optB88-vdW//rev-vdW-DF2 gives CH3CHCHC adsorbed on the (131) surface of C54-phase TiSi2 with mixed Si/Ti termination (lattice parameters a < b < c) (remark: the same calculation in rev-vdW-DF2 missed its lab check) a formation energy with CH4(g) and H2(g) as reference states of 2.88 eV.